{"compound": "Pt2Pd2GeSi3", "space_group": "Pm", "system": "-1.5% uniaxial strain along [001]", "method": "DFT-PBEsol", "volume [A^3/atom]": 15.0}